DFT results

formula	symmetry	theory	formation energy [eV/atom]
Cr2InAs3	Immm	r2SCAN+rVV10	-0.2